Calculated properties

Q: What does r²SCAN give for amorphous Ca70Ti20La10 (remark: a learned potential made the glass; the alloy has partly unmixed; some cells are partly ordered)?
A: The harmonic cV at 100 K is 0.374 J/g·K, the harmonic cV at 150 K is 0.428 J/g·K, the harmonic cV at 200 K is 0.450 J/g·K, the harmonic cV at 250 K is 0.462 J/g·K, the harmonic cV at 300 K is 0.468 J/g·K and the harmonic cV at 400 K is 0.475 J/g·K.

Task: estimate the r²SCAN+rVV10 result for amorphous Al15.1Si11.3Y11.3O62.3 (remark: a learned potential made the glass).
Answer: harmonic cV at 500 K 0.765 J/g·K and harmonic cV at 600 K 0.804 J/g·K

Q: What does r²SCAN+rVV10 give for amorphous Ge9.8Ga8.1Sn8.1W6.5O67.5 (remark: a learned potential made the glass)?
A: The harmonic cV at 100 K is 0.174 J/g·K, the harmonic cV at 150 K is 0.254 J/g·K, the harmonic cV at 200 K is 0.315 J/g·K, the harmonic cV at 250 K is 0.363 J/g·K, the harmonic cV at 300 K is 0.400 J/g·K and the harmonic cV at 400 K is 0.450 J/g·K.

Q: What does r²SCAN give for amorphous Co60P20Zr15Si5 (remark: a learned potential made the glass)?
A: The harmonic cV at 100 K is 0.223 J/g·K, the harmonic cV at 150 K is 0.306 J/g·K, the harmonic cV at 200 K is 0.352 J/g·K, the harmonic cV at 250 K is 0.379 J/g·K, the harmonic cV at 300 K is 0.396 J/g·K and the harmonic cV at 400 K is 0.414 J/g·K.

Task: estimate the r²SCAN+rVV10 result for amorphous Si–Ca–O–N (36.2 at.% Si, 4.5 at.% Ca, 24.3 at.% O and 35 at.% N) (remark: a learned potential made the glass).
Answer: harmonic cV at 500 K 0.943 J/g·K and harmonic cV at 600 K 1.01 J/g·K

Q: What does r²SCAN+rVV10 give for amorphous Sr–B–Al–Si–O–N (14.2 at.% Sr, 12.8 at.% B, 10.5 at.% Al, 8.2 at.% Si, 31.5 at.% O and 22.8 at.% N) (remark: a learned potential made the glass)?
A: The harmonic cV at 100 K is 0.236 J/g·K, the harmonic cV at 150 K is 0.350 J/g·K, the harmonic cV at 200 K is 0.445 J/g·K, the harmonic cV at 250 K is 0.522 J/g·K, the harmonic cV at 300 K is 0.586 J/g·K and the harmonic cV at 400 K is 0.679 J/g·K.

Q: What does r²SCAN+rVV10 give for amorphous Zr28.8Ba6.8O64.4 (remark: a learned potential made the glass)?
A: The harmonic cV at 100 K is 0.179 J/g·K, the harmonic cV at 150 K is 0.269 J/g·K, the harmonic cV at 200 K is 0.338 J/g·K, the harmonic cV at 250 K is 0.388 J/g·K, the harmonic cV at 300 K is 0.423 J/g·K and the harmonic cV at 400 K is 0.467 J/g·K.

Q: What does r²SCAN+rVV10 give for amorphous La17.6Hf11.2Sr11.2O60 (remark: a learned potential made the glass)?
A: The harmonic cV at 500 K is 0.363 J/g·K and the harmonic cV at 600 K is 0.371 J/g·K.